Computed values

| Formula | Symmetry | Case | Theory | Remark | Result |
|---|---|---|---|---|---|
| β-trisilicon tetranitride | - | Re-on-Si substitution, spin state with total moment 1 μB for defect charge -2 and 0 μB for defect charge -3 | DFT-HSE06 | one charge is never the lowest (negative U); such values missed their lab check | emission linewidth at 0 K for electron capture by the -2 charge state 0.47 eV; FWHM at 0 K of the luminescence from hole capture by a centre of charge -3 0.50 eV |
| monoclinic hafnium dioxide | P2₁/c | B-on-Hf substitution, spin state with total moment 2 μB for defect charge +1 and 1 μB for defect charge 0 | HISS | it has rearranged away from the named sites; the same atoms are lower as another defect; such values missed their lab check | emission linewidth at 0 K for electron capture by the +1 charge state 0.56 eV |
| GaN (gallium mononitride) | - | O interstitial, spin state with total moment 1 μB for defect charge +1 and 0 μB for defect charge 0 | DD-r2SCAN | the same atoms are lower as another defect; such values missed their lab check | emission linewidth at 0 K for electron capture by the +1 charge state 0.34 eV |
| α-aluminium oxide | - | Br-on-O substitution, spin state with total moment 1 μB for defect charge 0 and 0 μB for defect charge -1 | DD-r2SCAN | one charge is never the lowest (negative U); such values missed their lab check | FWHM at 0 K of the luminescence from hole capture by a centre of charge -1 0.85 eV |
| 4H-carborundum | - | Ir-on-Si substitution, hexagonal Si site, spin moment 1 μB in charge state 0 and 2 μB in charge state -1 | HISS | such values missed their lab check | emission linewidth at 0 K for electron capture by the 0 charge state 0.37 eV; FWHM at 0 K of the luminescence from hole capture by a centre of charge -1 0.37 eV |
| InGaZnO4 | P2/m | S on O's site, with its cations ordered, on the O site with 1 Ga + 3 In neighbours at a mean 2.15 Å, net spin 1 μB at charge +5 and 0 μB at charge +4, in a metastable form at charge +4 | DFT-HSE06 | it has rearranged away from the named sites; one charge is never the lowest (negative U); an unsure charge correction; such values missed their lab check | emission linewidth at 0 K for electron capture by the +5 charge state 0.63 eV |
| Si (elemental silicon) | - | defect pair of a substitutional In dopant and a monovacancy, spin state with total moment 1 μB for defect charge 0 and 2 μB for defect charge -1 | DD-r2SCAN | it has rearranged away from the named sites; the spin is unsure; such values missed their lab check | emission linewidth at 0 K for electron capture by the 0 charge state 0.07 eV; FWHM at 0 K of the luminescence from hole capture by a centre of charge -1 0.06 eV |
| beta-Ga2O3 | C2/m | Cr on Ga's site, on the Ga site with 4 O neighbours at a mean 1.84 Å, net spin 0 μB at charge +3 and 1 μB at charge +2 | DFT-HSE06 | such values missed their lab check | emission linewidth at 0 K for electron capture by the +3 charge state 0.57 eV |